Computed values

At the LDA on r²SCAN+rVV10 geometries level, a free-standing (100) film of 4 cation layers cut from polar orthorhombic (Pca21) Hf0.5Zr0.5O2 (polar axis c, Hf and Zr in alternate planes, bare) (remark: not checked against measurements) shows a parent bulk phase energy with the monoclinic (P21/c) bulk set to zero of 43.3 meV per cation.